First-principles data

Task: estimate the r²SCAN result for trigonal Nb2C (diniobium carbide) (space group P-3m1) (+1% biaxial strain in the (11-20) plane).
Answer: density of states N(E) averaged over approximately E_F ± 0.2 eV 0.322 states/eV per atom, Fermi-surface average of v_F 3.300 10⁵ m/s, strain energy 4.113 meV/atom and average in-plane stress (tensile positive) 4.546 GPa